vacant O site near the boundary between non-crystalline SiO2 and non-crystalline InGaZnO4, 3.3 Å into the amorphous InGaZnO4 from interface 1, at a site bonded to 1 Ga + 1 In + 2 Zn by DFT-HSE06 (remark: one site in one model; one charge is only metastable; the glass itself may hold the carrier; includes a wider rearrangement of the stack; this method missed its lab check; includes rebonding) -> unrelaxed trap level (0 → +1, initial-state geometry) above the valence band top of amorphous InGaZnO4 0.77 eV, reorganization energy in the final charge state, q = 0 → +1 1.90 eV, ΔQ between the relaxed geometries of charge states +1 and 0 47.4 amu^½ Å